DFT results

[DFT-r2SCAN] an extra Rh atom in amorphous SiBCN with 8% H, charge 0, mean over cells' lowest sites (remark: this method missed its lab check; the glass is a bond-switching model; the guest binds to a flaw of the glass in some cells; charge or spin leaves the guest in some cells): nearest-neighbour distance from Rh = 2.02 angstrom
[DFT-r2SCAN] isolated Rh atom dissolved interstitially in a-C:H (H atomic fraction 36%), charge state -1, ground-state site in each structural model, averaged over models (remark: this method missed its lab check; the glass is a bond-switching model): nearest-neighbour distance from Rh = 1.98 angstrom
[DFT-r2SCAN] extra Rh atom in amorphous SiO₂ with one OH group per six Si, charge state 0, ground-state site in each structural model, averaged over models (remark: this method missed its lab check; the glass is a bond-switching model): nearest-neighbour distance from Rh = 1.53 angstrom